Calculated properties

compound & system & theory & remark & log10 of the uptake selectivity for Mo(110) over SnO$_2$ (ratio of rates) at 250 °C & log10 of the uptake selectivity for Mo(110) over SnO$_2$ (ratio of rates) at 400 °C & log10 of the uptake selectivity for Mo(110) over SnO$_2$ (ratio of rates) at 550 °C \\
\hline
bare Mo(110) versus hydroxylated rutile SnO2(110), with 4.7 terminal OH and 4.7 bridging OH per nm² & initial uptake of MoCl5 with no inhibitor, precursor at 10 Pa & transition-state theory on r²SCAN+rVV10 (no better than guessing on published processes) & this method missed its lab check on sticking probabilities; first steps on ideal surfaces, not a film's selectivity; this approach missed its lab check on selectivity; uptake on Mo(110) may be too high & 0.0 & 0.0 & 0.0 \\